Calculated properties

## Fr2Na3Br2Cl3 [Cm]
DFT-PBEsol results
mean electron mass: 0.34 electron masses

## K2YO6I [Fm-3m]
r2SCAN+rVV10 results
mean electron mass: 0.55 electron masses

## orthorhombic InGaAlSb3 [Cmc2_1]
DFT-PBEsol results
remark: doubtful: the gap is so narrow that the bands may be inverted
mean electron mass: 0.02 electron masses

## tetragonal CsClF [I4/mmm]
EV93 results
mean electron mass: 3.25 electron masses

## monoclinic ScAs3Se4Te2 [Cm]
r2SCAN+D3(BJ) results
mean electron mass: 0.31 electron masses

## orthorhombic Cd2PbS2Te [Imm2]
DFT-PBEsol results
remark: doubtful: it relaxed to a cell whose proportions differ from the given one's by over 8%
mean electron mass: 0.31 electron masses

## orthorhombic Cs2Rb2NaAg3S4 [Fmm2]
DFT-r2SCAN results
mean electron mass: 0.26 electron masses

## CaSrSTe [R3m]
optPBE-vdW results
mean electron mass: 0.41 electron masses

## orthorhombic Sr2Ca2AsS2Cl [Imm2]
r2SCAN+D3(BJ)-ATM results
remark: doubtful
mean electron mass: 0.42 electron masses

## tetragonal AgGaGeSe4 [I-4]
SG4 results
mean electron mass: 0.14 electron masses

## cubic LiTaPtZn [F-43m]
mTASK results
mean electron mass: 0.32 electron masses

## tetragonal AlGaAs2O8 [I-4m2]
DFT-PBEsol results
mean electron mass: 0.26 electron masses